With PBEsol, we obtain for the band of the bend of OH bonded to Si (mixed with the torsion of OH bonded to Si; the lower in wavenumber of 2 such; one mode per cell) at the reacting site after the step O-HfI3* + NH3 → O-HfI2(NH2)* + HI (earlier: HfI4 binds at O-H and loses I as HI) on α-cristobalite SiO2(101) with a single-silanol density of 4.9 nm⁻² (1.6 nm² surface cell) (remark: such values missed their lab check in r2SCAN+rVV10; another conformer than in r2SCAN+rVV10; the product may have lower forms) a vibrational frequency in the harmonic approximation of 864 cm^-1.

Calculations on Ta_Hf–H_i in ferroelectric orthorhombic hafnia (charge -1, C1 symmetry, local vibrational mode: the 3rd highest of 3) with r2SCAN yield a vibrational frequency in the harmonic approximation of 1014 cm^-1.

With PBEsol, we obtain for the band of the antisymmetric N-C stretch of CH3 bonded to N (3 modes per cell) at the reacting site after the step Ge-H* + Hf(NMe2)4 → Ge-Hf(NMe2)3* + HNMe2 on Ge(100)-(2×1):H with one H bonded to each Ge of every dimer (1.3 nm² surface cell) (remark: the product may have lower forms) an intensity-weighted band center in the harmonic approximation of 1181 cm^-1.

Calculations on the band of the C-H stretch of CH3 bonded to N (one mode per cell) at the reacting site after the step Hf(NMe2)4 → Hf(NMe2)3* + NMe2* on bare GaN(10-10) (1.0 nm² cell) with rev-vdW-DF2 (remark: the product may have lower forms) yield a vibrational frequency in the harmonic approximation of 3011 cm^-1.

Calculations on Y on Al's site next to interstitial H in wurtzite AlN [P63mc] (charge -1, Cs symmetry, local vibrational mode: the highest of 3, mainly a stretch of Y-H) with PBEsol at r2SCAN's lattice yield a vibrational frequency in the harmonic approximation of 1704 cm^-1.

Calculations on a gain peak (mostly the O-H stretch of hydrogen-bonded OH bonded to two Zn) in the infrared difference spectrum (after less before, reacting groups only, field normal to the surface, 20 cm-1 line width) of the step O-H* + AlMe3 → O-AlMe2* + CH4 on a-InGaZnO4 with 6.9 surface OH sites per nm² (1.2 nm² surface cell) with r2SCAN+rVV10 (remark: such values missed their lab check in r2SCAN+rVV10; one small patch, and a learned potential made the glass; the product may have lower forms) yield a vibrational frequency in the harmonic approximation of 3583 cm^-1.

With RPBE at r2SCAN's lattice, we obtain for N_O–V_O in wurtzite zinc oxide (charge +1, Cs symmetry, local vibrational mode: the 3rd highest of 3 found about its light atoms, mostly of atoms other than the defect's N, in a phonon gap) (remark: its lab check passed, but had no case like this) a vibrational frequency in the harmonic approximation of 276 cm^-1.

With RPBE at r2SCAN's lattice, we obtain for P_Si–P_Si in sinoite (disilicon dinitride oxide) (charge -2, C1 symmetry, local vibrational mode: the highest of 2, mainly a stretch of N-P) (remark: its lab check passed, but had no case like this) a vibrational frequency in the harmonic approximation of 1276 cm^-1.

With PBEsol, we obtain for the band of the symmetric Mo-O stretch of O bonded to Mo and two Ti (mixed with the Mo-O stretch of O bonded to Mo and Ti; one mode per cell) at the reacting site after the step MoO2Cl2 → MoO2Cl* + Cl* on bare rutile TiO2(110) (1.1 nm² cell) (remark: such values missed their lab check in r2SCAN+rVV10; the product may have lower forms; less sure, as it couples to atoms that were held) a vibrational frequency in the harmonic approximation of 650 cm^-1.

Calculations on the band of the Si-N stretch of NH2 bonded to Hf and Si (4 modes per cell) at the reacting site after the step N-HfCl3* + NH3 → N-HfCl2(NH2)* + HCl (earlier: HfCl4 binds at N-H and loses Cl as HCl) on β-Si3N4(0001) with NH2 and NH coverages of 6.0 and 6.0 nm⁻² (1.5 nm² surface cell) with rev-vdW-DF2 (remark: such values missed their lab check in r2SCAN+rVV10; the product may have lower forms; less sure, as it couples to atoms that were held) yield an intensity-weighted band center in the harmonic approximation of 776 cm^-1.

Calculations on the band of the umbrella of CH3 bonded to N (2 modes per cell) at the reacting site before the step SiMe3* → SiMe2* + Me* (earlier: SiMe3(NMe2) dissociates at its bond to NMe2) on clean Ru(0001) (1.0 nm² surface cell) with rev-vdW-DF2 (remark: such values missed their lab check in r2SCAN+rVV10) yield an intensity-weighted band center in the harmonic approximation of 1406 cm^-1.

Calculations on Se_S–H_i in molybdenite (molybdenum disulphide) [#194] (2H polytype, at the measured lattice, charge -1, Cs symmetry, local vibrational mode: the highest of 3, mainly a stretch of S-H) with PBEsol (remark: rough, as the stretch pulls hard on its neighbours) yield a vibrational frequency in the harmonic approximation of 1412 cm^-1.

With PBEsol at r2SCAN's lattice, we obtain for C_Si–Mg_Si in 4H-silicon carbide (4H polytype, charge +1, Cs symmetry, local vibrational mode: the 2nd highest of 4) (remark: the ground state's spin is unsure; may lie within the host's longitudinal optical band) a vibrational frequency in the harmonic approximation of 984 cm^-1.

Calculations on the band of the rock of BH3 bonded to Si (2 modes per cell) at the reacting site after the step B2H6(g) → BH3* + BH3(g) (at two neighbouring top atoms (bare Si and bare Si)) on Si(111) covered with hydrogen except at the reacting site (1.2 nm² surface cell) with r2SCAN+rVV10 (remark: the product may have lower forms) yield an intensity-weighted band center in the harmonic approximation of 585 cm^-1 and a ν̃_harm with H replaced by ²H of 451 cm^-1.

With PBEsol, we obtain for the band of the umbrella of CH3 bonded to two Rh (one mode per cell) at the reacting site after the step OMe* → O* + CH3* (earlier: OMe is adsorbed alone) on clean Rh(111) (1.0 nm² surface cell) (remark: such values missed their lab check in r2SCAN+rVV10; the product may have lower forms) a vibrational frequency in the harmonic approximation of 1246 cm^-1.

Calculations on the band of the C-H stretch of CH3 bonded to N (the 3rd highest in wavenumber of 3 such; one mode per cell) at the reacting site before the step NMe2* + H* → HNMe2 (earlier: HNMe2 dissociates at a bond to H) on clean Ir(111) (1.0 nm² surface cell) with PBEsol (remark: such values missed their lab check in r2SCAN+rVV10) yield a vibrational frequency in the harmonic approximation of 2684 cm^-1.

Calculations on a loss peak (mostly the antisymmetric stretch of H bonded to Mo and Si) in the infrared difference spectrum (after less before, reacting groups only, field normal to the surface, 20 cm-1 line width) of the step SiH3* → SiH2* + H* (earlier: SiH4 dissociates at its bond to H) on bare Mo(110) (1.1 nm² cell) with r2SCAN+rVV10 (remark: such values missed their lab check in r2SCAN+rVV10; the product may have lower forms) yield a vibrational frequency in the harmonic approximation of 1040 cm^-1.

With r2SCAN+rVV10, we obtain for the band of the symmetric Hf-Cl stretch of Cl bonded to Hf (one mode per cell) at the reacting site after the step HfCl4 → HfCl3* + Cl* on clean Co(0001) (0.8 nm² surface cell) (remark: such values missed their lab check in r2SCAN+rVV10; the product may have lower forms) a vibrational frequency in the harmonic approximation of 342 cm^-1.

With PBEsol at r2SCAN's lattice, we obtain for H_i in zinc blende ZnS [#216] (charge +1, C3v symmetry, local vibrational mode: the 2nd highest of 4 found about its light atoms, a bend or wag of H across its bond to S, 2-fold degenerate) a harmonic vibrational frequency (64-site supercell, single k-point) of 419 cm^-1.

Calculations on B_Mg–Sc_Mg in periclase (magnesium oxide) (charge +2, Cs symmetry, local vibrational mode: the 3rd highest of 4, mostly of atoms other than the defect's B) with PBEsol at r2SCAN's lattice (remark: its lab check passed, but had no case like this) yield a vibrational frequency in the harmonic approximation of 842 cm^-1.

Calculations on Si_La–V_O in hexagonal lanthana (charge +1, at a 4-fold site of O, C1 but nearly Cs symmetry, local vibrational mode: the highest of 3) with HSE06 at r2SCAN's lattice (remark: its lab check passed, but had no case like this) yield a vibrational frequency in the harmonic approximation of 707 cm^-1.

With r2SCAN, we obtain for F_O–H_i in cubic yttria [#206] (charge 0, C1 symmetry, local vibrational mode: the 3rd highest of 3) a vibrational frequency in the harmonic approximation of 969 cm^-1, a harmonic vibrational frequency (80-site supercell, single k-point) of 970 cm^-1 and a harmonic wavenumber with deuterium substituted for the hydrogen atom of the defect of 709 cm^-1.

Calculations on H_i–H_i in zinc blende indium phosphide (charge 0, D2d symmetry, local vibrational mode: the 2nd highest of 3, mainly a rattling of the whole H2 molecule, 2-fold degenerate) with RPBE at r2SCAN's lattice yield a harmonic vibrational frequency (64-site supercell, single k-point) of 684 cm^-1.